WAlScO6 [P-31c] was studied in MACE-MPA-0 (machine-learned potential), where its Hill shear modulus equals 83.78 GPa, its modulus of elasticity (Hill average) equals 214.4 GPa, its second-order elastic constant C11 equals 320.6 GPa, its second-order elastic constant C12 equals 132.7 GPa, its second-order elastic constant C13 equals 99.75 GPa and its second-order elastic constant C33 equals 203.1 GPa.
Within PET-OMat-S (machine-learned potential), Hg3BeS4 [P-43m] is found to have a Hill shear modulus of 23.01 GPa, a modulus of elasticity (Hill average) of 60.89 GPa, a second-order elastic constant C11 of 76.45 GPa, a second-order elastic constant C12 of 47.76 GPa, a second-order elastic constant C44 of 31.59 GPa and a highest Γ-point phonon frequency of the simulation cell of 456.2 cm⁻¹.
Within r2SCAN meta-GGA, Al2Ga2As3P [Cmm2] is found to have a Hill shear modulus of 47.99 GPa, a modulus of elasticity (Hill average) of 119.5 GPa, a polycrystalline Poisson's ratio ν (Hill average) of 0.245, a Vickers hardness (empirical model) of 7.247 GPa and a longitudinal wave velocity of the polycrystalline aggregate of 5.813 km s⁻¹.
ZnPt2Fe [P4/mmm] was studied in PET-OMat-S (machine-learned potential), where its Hill shear modulus equals 75.23 GPa, its modulus of elasticity (Hill average) equals 198.2 GPa, its second-order elastic constant C11 equals 296.0 GPa, its second-order elastic constant C12 equals 100.0 GPa, its second-order elastic constant C13 equals 145.7 GPa and its second-order elastic constant C33 equals 251.9 GPa.
Within MACE-MPA-0 (machine-learned potential), ZnRuBa2O6 [Fm-3m] (remark: not the ground state) is found to have a Hill shear modulus of 48.26 GPa, a modulus of elasticity (Hill average) of 127.4 GPa, a polycrystalline Poisson's ratio ν (Hill average) of 0.320, a longitudinal wave velocity of the polycrystalline aggregate of 5.303 km s⁻¹, a speed of sound (shear waves, polycrystal) of 2.728 km s⁻¹ and a Debye temperature from elastic wave velocities of 379.6 K.
Sn2Sb2Te5 [P-3m1] was studied in rVV10, where its Hill shear modulus equals 22.79 GPa, its modulus of elasticity (Hill average) equals 56.70 GPa, its second-order elastic constant C11 equals 72.58 GPa, its second-order elastic constant C12 equals 18.45 GPa and its second-order elastic constant C13 equals 26.14 GPa.
CuPt6Mg [Fm-3m] was studied in SG4, where its Hill shear modulus equals 91.50 GPa, its modulus of elasticity (Hill average) equals 243.4 GPa, its second-order elastic constant C11 equals 322.2 GPa, its second-order elastic constant C12 equals 197.5 GPa, its second-order elastic constant C44 equals 118.3 GPa and its polycrystalline Poisson's ratio ν (Hill average) equals 0.330.
InCuNiHf [F-43m] was studied in PET-OMat-S (machine-learned potential), where its Hill shear modulus equals 50.65 GPa, its modulus of elasticity (Hill average) equals 134.8 GPa, its second-order elastic constant C11 equals 170.3 GPa, its second-order elastic constant C12 equals 113.6 GPa, its second-order elastic constant C44 equals 74.74 GPa and its polycrystalline Poisson's ratio ν (Hill average) equals 0.331.
Within PET-OMat-S (machine-learned potential), ErCoCu [Imma] is found to have a Hill shear modulus of 36.90 GPa, a modulus of elasticity (Hill average) of 99.42 GPa, a polycrystalline Poisson's ratio ν (Hill average) of 0.347, a longitudinal wave velocity of the polycrystalline aggregate of 3.905 km s⁻¹, a speed of sound (shear waves, polycrystal) of 1.889 km s⁻¹ and a Debye temperature from elastic wave velocities of 253.5 K.
Within PET-OMAD-S (machine-learned potential), ZrRu3Si2 [P-3m1] is found to have a Hill shear modulus of 106.3 GPa, a modulus of elasticity (Hill average) of 277.5 GPa, a highest Γ-point phonon frequency of the simulation cell of 289.4 cm⁻¹, a RuSi–RuZr mixing energy (Pm-3m endmembers as reference) of -53.54 meV per atom, a polycrystalline Poisson's ratio ν (Hill average) of 0.306 and a longitudinal wave velocity of the polycrystalline aggregate of 6.471 km s⁻¹.
HfZn2O4 [Cmmm] was studied in DFT (PBEsol), where its Hill shear modulus equals 53.62 GPa, its modulus of elasticity (Hill average) equals 145.6 GPa, its polycrystalline Poisson's ratio ν (Hill average) equals 0.358, its longitudinal wave velocity of the polycrystalline aggregate equals 5.674 km s⁻¹ and its speed of sound (shear waves, polycrystal) equals 2.671 km s⁻¹.
Ge3SnO8 [C2/m] was studied in r2SCAN meta-GGA, where its Hill shear modulus equals 130.3 GPa, its modulus of elasticity (Hill average) equals 330.6 GPa, its polycrystalline Poisson's ratio ν (Hill average) equals 0.268, its longitudinal wave velocity of the polycrystalline aggregate equals 8.001 km s⁻¹ and its speed of sound (shear waves, polycrystal) equals 4.504 km s⁻¹.